Computed values

rhombohedral dibismuth triselenide, vanadium substitutional on bismuth; DD-RSH-CAM; nearest-neighbor V-Se distance (charge state 0) 2.62 Å; displacement of V from the lattice site in charge state 0 0.29 Å; nearest-neighbor V-Se distance (charge state -1) 2.71 Å; displacement of V from the lattice site in charge state -1 0.24 Å